formula  symmetry  functional  remark  calculated band-gap energy [eV]
V2Co3Ga2  R-3m  r2SCAN meta-GGA  -  0.00
Rb2IrBrCl5  I4mm  HSE06 hybrid DFT  -  0.93
AgCu2TeS  P2_1/m  r2SCAN meta-GGA  -  0.00
inverse perovskite Nd3InN  -  r2SCAN meta-GGA  4f levels left out  0.00
Ca3WN3  Cmcm  HSE06 hybrid DFT  -  0.00
C2H5Cl  P2_1/c  HSE06 hybrid DFT  -  7.19
Sr2CmNbO6  P2_1/c  r2SCAN meta-GGA  -  2.67
YCrTaO6  P-31c  HSE06 hybrid DFT  -  2.23
AgPtTeO6  C2/c  HSE06 hybrid DFT  -  1.28
CuCrTiS4  P2/m  HSE06 hybrid DFT  -  0.46
Al7BN8  Cm  GW (G0W0 from r²SCAN)  -  5.83
EuPdSi  P2_13  HSE06 hybrid DFT  -  0.00
CsTlPbS2  C2/m  HSE06 hybrid DFT  -  1.76
Ag2Mn2Fe(PO4)3  C2  HSE06 hybrid DFT  -  1.87
C12H8N2O4Se  C2/c  HSE06 hybrid DFT  -  2.43
Li3Ni4O8  C2/m  HSE06 hybrid DFT  -  1.80
PdTeIBr  P-1  HSE06 hybrid DFT  -  0.85
GaTiF6  P-1  HSE06 hybrid DFT  -  3.25
CdGaSbO5  C2/c  HSE06 hybrid DFT  -  3.35
ZrVF6  Fm-3m  GW (G0W0 from r²SCAN)  -  3.95
Rb3Pu2TiSe6  C2/m  r²SCAN+rVV10  -  0.24
AuGa4Se7  Pmn21  r²SCAN+rVV10  -  0.00
Na3LiCoTeO6  C2  HSE06 hybrid DFT  -  3.43
YRuPO  P4/nmm  HSE06 hybrid DFT  -  0.00
BaOs2O8  C2/m  HSE06 hybrid DFT  -  1.57
Rb3Y3PuO8  R-3m  r2SCAN meta-GGA  -  1.26
C4H6O2S4  P-1  HSE06 hybrid DFT  -  4.60
TiP2O7  Pa-3  GW (G0W0 from r²SCAN)  -  5.48
cubic perovskite KMnF3  Pm-3m  GW (G0W0 from r²SCAN)  -  6.39
Ti3Pd2Sn3  P-62m  r2SCAN meta-GGA  -  0.00
MgHgPtO4  Imma  HSE06 hybrid DFT  -  2.48
BaBi2  Cmcm  r²SCAN+rVV10  -  0.00